Simulation summary

| compound | space group | system | theory | remark | result |
|---|---|---|---|---|---|
| the reaction Al(CH3)3* → Al(CH3)2* + CH3* on Al-terminated θ-CuAl2(001) precovered with 1.6 dmap per nm² | - | 1.83 nm² cell, dmap: 1-dimethylamino-2-propoxide | RPBE//rev-vdW-DF2 | the layer rearranges into a higher form than its reference, and a lower one may exist; the reactant is unbound in this method, so this means little; the top lies below the separated reactants or products | barrier height from the adsorbed reactant to the transition state -0.04 eV |
| β-Si3N4 | P63/m | C on Si's site next to O on N's site, charge 0, spin 1/2, on the N site with 3 Si at a mean 1.73 Å, about Cs symmetry, nucleus: O with 2 Si at 1.64 Å, part of the defect, 2.79 Å from the atom with the most spin | DFT-HSE06 | - | smallest-magnitude principal value of the ¹⁷O hyperfine tensor -0.47 MHz; oxygen-17 hyperfine interaction tensor eigenvalue with the middle absolute value 0.60 MHz; principal component of A(¹⁷O) with the largest absolute value 0.61 MHz; core-polarization contribution to the ¹⁷O isotropic hyperfine coupling constant 0.02 MHz |
| alpha-quartz SiO2 | - | complex of substitutional B on the Si site and substitutional F on the O site (BSi–FO), charge -1, spin 1/2, about C1 symmetry, nucleus: B with 3 O at 1.43 to 1.44 Å and 1 F at 1.48 Å, part of the defect, 3.45 Å from the atom with the most spin | PBEsol on HSE06 geometries | this charge is never the stable one | isotropic component of the boron-11 hyperfine interaction 5.72 MHz; b(¹¹B) (A∥ = a + 2b) 1.50 MHz; ¹¹B quadrupolar coupling constant C_Q 1.19 MHz; net spin within the atom's Voronoi cell 0.006 electrons |
| CO adsorbed on the clean RuAl(110) surface | - | associative (non-dissociative) adsorption at 1.00 nm⁻² | r²SCAN+rVV10 | - | shortest C_ads–Ru_surf bond distance 1.87 angstrom; largest change in C–O bond distance upon adsorption 0.026 angstrom |
| gaseous CH2I | - | name: iodomethyl radical | binary-encounter-Bethe (BEB) theory on Hartree-Fock orbitals with an ωB97M-V threshold | not checked against measurements | maximum total electron ionization cross section σ_max 7.96 Å²; incident electron energy at maximum ionization cross section 59 eV |
| 5-atom In nucleus on a substrate-free MoS2 monolayer with one S vacancy for every 16 top S sites | - | not reacted with the substrate | r²SCAN+rVV10 | this method missed its lab check; the flat form isn't level | energy of the heaped or upright form less the flat-lying form 0.11 eV |
| the gas-phase dissociative electron attachment e⁻ + HfCp2F2 → HfCp2F + F⁻ | - | - | r²SCAN-D4//ωB97X-D3(BJ) | not checked against measurements | minimum energy thermochemically required for the reaction at 0 K 2.96 eV |
| beta-Ga2O3 | - | Ga vacancy defect (VGa), gallium site having 4 oxygen neighbours, mean distance 1.84 Å, excess of spin-up over spin-down worth 3 μB at charge +2 and 2 μB at charge +1 | HISS | the same atoms are lower as another defect; the spin is unsure; the host also self-traps holes; such values missed their lab check | optical ionization energy (vertical) for hole detrapping from charge +2 2.60 eV |